Calculated properties

Formula; Case; Functional; Remark; E_ads of the molecule (negative = bound) [eV]
amorphous SiO2 with 4.1 OH per nm²; MoCl5 adsorbed, 1.45 nm² cell; r2SCAN+rVV10; "not checked against measurements; one patch of a glass that a learned potential made; the slab has a lower form"; -1.08
bare Ru(0001); "tetrakis(dimethylamido)hafnium adsorbed on a full inhibitor layer of 3-hexyne (bound by hexyne → C6H9* + ½ H2; 3.2 per nm²), 1.57 nm² cell"; optB88-vdW//r2SCAN+rVV10; not checked against measurements; -1.07